Simulation summary

ZrSn₃O₈ (Immm)
functional: vdW-DF-C09
remark: doubtful: it includes the strain energy of another functional's geometry
energy of mixing from SnO2 and ZrO2 in the P42/mnm structure: 20.03 meV/atom

Zr3SnO8 (Immm)
functional: vdW-DF-C09
remark: doubtful: it includes the strain energy of another functional's geometry
energy of mixing from SnO2 and ZrO2 in the P42/mnm structure: 19.12 meV/atom